LDA + Kubo-Greenwood on PBEsol geometries gives non-crystalline YSi (melt-quenched, atoms at rest) (remark: the same calculation in r2SCAN missed its lab check on glasses; a learned potential made the glass) a ρ_res of 270 μΩ cm.
r2SCAN-D4//ωB97X-D3(BJ) gives the gas-phase ion-pair formation e⁻ + GaMe(OH2) → Ga(OH2)⁺ + CH3⁻ + e⁻ (remark: not checked against measurements) a 0 K thermochemical threshold energy of 7.89 eV.
r2SCAN+rVV10 with PBEsol's Born charges and ε∞ predicts that the layered Ruddlesden-Popper perovskite Sr3Ti2O7 ((001) film clamped to the lattice of SrRuO3, space group I4/mmm, the ideal Ruddlesden-Popper cell's axes a ≤ b, single domain at 0 K and fixed strain) (remark: this method missed its lab check) has a smallest eigenvalue of the static dielectric tensor of 26.8, an intermediate principal static relative permittivity of 226 and a largest eigenvalue of the static dielectric tensor of 233.
r²SCAN gives an H atom (neighbours In at 1.78 Å (which has 4 O), In at 2.28 Å (5 O); nearest O at 2.47 and 2.51 Å) at interstitial H (charge -1; as H on metal; nearest metals In at 1.8 Å, In at 2.3 Å, Zn at 2.4 Å, Zn at 3.0 Å and Zn at 3.1 Å) in amorphous InGaZnO_x (In/Ga/Zn molar ratio 2/1/1) (remark: such values missed their lab check, which had only other elements; a learned potential made the glass; usually not the lowest form at this charge) a ²H QCC (C_Q) of 0.064 MHz and a quadrupolar asymmetry of 0.05.